Computed values

formula	space group	case	method	remark	result
CuCdGaTe3	Cm	-	PBEsol	doubtful: the gap is so narrow that the bands may be crossed or inverted	calculated smallest direct gap 0.028 eV
Ba2IrZnO6	Fm-3m	-	HSE06	not the ground state	calculated band gap 1.55 eV
In4S3SeTe2	R3m	-	rVV10	-	lowest optical phonon at the zone centre (negative if imaginary) -101.6 cm⁻¹
CdAu2Ag6Zn3	C2/m	-	r2SCAN	-	volume 16.8 Å³ per atom
Rb3K3Hg3Te2Se	Imm2	at 4 GPa	r²SCAN+SOC	-	volume 30.8 Å³ per atom
Ge6SSe3Te2	Pmm2	-	HSE06	-	mean electron effective mass 0.17 electron masses
Zn2SSe	P-4m2	at 1.5 GPa	Stillinger-Weber (force field)	-	lowest optical phonon at the zone centre (negative if imaginary) 72.79 cm⁻¹
ZrSnSi2CGe3	Cm	-	PBEsol	-	lowest optical phonon at the zone centre (negative if imaginary) 59.83 cm⁻¹
MgBeSn2As4	I-4	-	SOGGA11	-	volume 24.7 Å³ per atom
Cr3Ge	Pm-3n	-	r2SCAN	-	volume 11.7 Å³ per atom
SrCaGe2Se4	P2/m	+1.2% biaxial strain in the (001) plane	r2SCAN	-	lattice constant a 7.310 Å; lattice constant b 4.218 Å; lattice constant c 7.185 Å; density 4.691 g/cm³; mean distance to the nearest neighbour 2.916 Å; shortest distance from Ca to its first shell of neighbours 2.991 Å
AgSc2AsSe2	I-4m2	-	r2SCAN	-	mean electron effective mass 1.16 electron masses